Sr2RhZn2 (space group C2/m)
functional: r2SCAN
ε2^inter(3 eV): 7.2
ε2^inter(5 eV): 2.8